Crystal, Space group, System, Theory, Remark, Isotropic ⁷³Ge hyperfine coupling a [MHz], Axial ⁷³Ge hyperfine coupling b (A∥ = a + 2b) [MHz]
zincblende Si0.5Ge0.5, -, "Ge vacancy defect, an ordered alloy, charge -1, spin 1/2, about Cs symmetry, nucleus: Ge with 4 Si at 2.40 to 2.47 Å, 5.62 Å from the atom with the most spin", r2SCAN on HSE06 geometries, "a lower, rearranged state exists; the state is in doubt; the ground state is unsure; the isotropic part lacks core polarization", -24.8, -2.82
Ge, -, "N at a substitutional site, at the measured lattice, charge 0, spin 1/2, about C3v symmetry, nucleus: Ge with 4 Ge at 2.45 to 2.47 Å, 6.35 Å from the atom with the most spin, mean of 6 alike", HSE06, probably depends on the cell's size; sensitive to the k-mesh; the isotropic part lacks core polarization, -11.2, -0.35
rutile GeO2, P42/mnm, "Al on Ge's site, charge 0, spin 1/2, about Cs symmetry, nucleus: Ge with 6 O at 1.83 to 1.98 Å, 1.98 Å from the atom with the most spin", HSE06, the isotropic part lacks core polarization, 6.66, 0.27